First-principles data

- La0.625Bi0.375VO4 [I41/amd], random alloy: hybrid DFT (HSE06) calculated band gap 4.41 eV
- kesterite Ag₂ZnGeS₄, zinc-on-silver antisite defect (Zn_Ag), crystallographic site 2a located at 0, 0, 0: hybrid DFT (HSE06) (remark: further charges may be stable) charge-state transition level (0/+1) referenced to the VBM 2.13 eV, charge-state transition level (0/+1) under the CBM 0.03 eV